Within B3PW91, Hg2MgS3 (space group Cc) is found to have a calculated energy gap of 1.91 eV.
Mg3HgTe4 (space group P-43m) (at 8 GPa) was studied in WC, where its calculated minimum direct energy gap equals 1.367 eV.
LiC2O2 (space group C2/m) was studied in GGA-PBEsol, where its average volume per atom equals 11.1 Å3/atom.
TiNaKF6 (space group P312) (+3% biaxial strain in the (10-10) plane, other dimensions held) was studied in evGW0@r2SCAN, where its calculated energy gap equals 11.08 eV.
Au2Pt3 (space group R-3m) (+4.5% shear strain between [11-20] and [0001]) was studied in DFT-LDA, where its density of states N(E) averaged over approximately EF ± 0.2 eV equals 1.008 states/eV per atom.
ZnLaYAl (space group F-43m) was studied in DFT-LDA, where its average volume per atom equals 23.5 Å3/atom.
Within r²SCAN, In2Au3AgY6 (space group I4mm) is found to have an E_form of -0.74 eV per atom.
BiInRb2Br6 (space group R3) was studied in CAM-B3LYP, where its calculated energy gap equals 5.10 eV.
AlIrRuHf (space group F-43m) (-1% uniaxial strain along [111]) was studied in PBEsol+DMFT, where its largest long-lived d-shell local moment in the paramagnetic state equals 0.017 Bohr magnetons and its highest instantaneous on-site magnetic moment of the d electrons equals 1.404 Bohr magnetons.
Within r²SCAN, ScZrIr2 (space group P4/mmm) is found to have a resistivity–mean free path product in the basal plane of 18.86 10⁻¹⁶ Ω m² and an out-of-plane (c-axis) ρλ product of 6.754 10⁻¹⁶ Ω m².
ZnAgCuGeS4 (space group I-4) was studied in r²SCAN, where its hole eff. mass (directional harmonic avg.) equals 0.380 mₑ, its highest zone-center phonon frequency of the computed cell equals 365.8 cm⁻¹ and its Cu2ZnGeS4–Ag2ZnGeS4 mixing energy (I-42m endmembers as reference) equals 11.92 meV/atom.
GaZn3InSe6 (space group R3m) was studied in r2SCAN+D3(BJ), where its E_form equals -0.70 eV per atom.